With DFT (r2SCAN), we obtain for SrLiBiTe3 (P21/m) a cell volume per atom of 33.3 Å^3/atom.